Simulation summary

According to r2SCAN+D4, BiSb [R3m] has a ΔE$_{f}$ of -0.01 eV atom⁻¹.